rhombohedral Al3BC3 (#161), (11-20) facet by r2SCAN => γ_surf 1.7 J m⁻²
orthorhombic GaGe2Si15Te2 (#36), (001) facet by r²SCAN+D4 => γ_surf 0.1 J m⁻²
rhombohedral Cd4ZnS5 (cadmium zinc sulfide) (#160), (11-23) facet by r2SCAN => γ_surf 0.6 J m⁻²
cubic HfV26 intermetallic (#229), (110) facet by r2SCAN => γ_surf 2.4 J m⁻²
trigonal TcWTaC2N (#156), (10-11) facet by r2SCAN => γ_surf 3.0 J m⁻²
cubic NiCuP6 (nickel copper phosphide) (#201), (100) facet, spin-unpolarized by r2SCAN => γ_surf 0.9 J m⁻²
tetragonal Hg3BeSe4 (mercury beryllium selenide) (#121), (102) facet by r²SCAN+rVV10 => γ_surf 0.4 J m⁻²
orthorhombic Th2Tc3CoSi4 (thorium technetium cobalt silicide) (#72), (001) facet, spin-unpolarized by r2SCAN => γ_surf 1.6 J m⁻²
monoclinic Se4N4 (tetraselenium tetranitride) (#15), (021) facet by r²SCAN+rVV10 => γ_surf 0.2 J m⁻²
orthorhombic YHf2WRe5 intermetallic (#20), (401) facet by r2SCAN => γ_surf 2.9 J m⁻²
Bi2Si2O7 (C2/m), (001) surface by PBEsol => γ_surf 0.6 J m⁻²
tetragonal Ti3Si2 (titanium silicide) (#127), (211) facet by r2SCAN => γ_surf 2.1 J m⁻²
orthorhombic Ba6Ti4Nb4O19 (barium titanium niobium oxide) (#42), (100) facet by r2SCAN => γ_surf 0.5 J m⁻²
orthorhombic Ni2ZnGe3 (nickel zinc germanide) (#20), (101) facet, spin-unpolarized by r2SCAN => γ_surf 1.2 J m⁻²
monoclinic Tl2CS3 (thallium(I) trithiocarbonate) (#15), (001) facet by r²SCAN+rVV10 => γ_surf 0.4 J m⁻²
tetragonal NiTe (nickel(II) telluride) (#129), (001) facet, spin-unpolarized by PBEsol => γ_surf 0.2 J m⁻²